First-principles data

Mo3Si (Pm-3n), free-standing 0.42 nm diameter [111] nanowire, 8 atoms per repeat, as Mo6Si2 | RPBE on rescaled r2SCAN geometries (remark: partly reconstructed from the ideal cut) | electronic DOS per atom at the Fermi energy (smearing applied, Fermi energy in the bandgap): 0.0003 states/(eV atom)
the aqueous cleavage of the Si-N bond of Si(OSiH3)3-NHSiH3 (a cluster model of silicon oxynitride) by HF with H3O⁺, 3 further explicit waters, etchant at 1 mol/L, its parts already together, associative path | PBE0-D3(BJ)/SMD//B3LYP-D4 (remark: this method missed its lab check; the change with temperature is unreliable; ωB97M-V's Si-N barriers are far below those from measured etch rates) | base-10 logarithm of the per-bond Eyring rate in s⁻¹ at 80 °C and a pre-associated etchant concentration of 1 mol L⁻¹: 4.9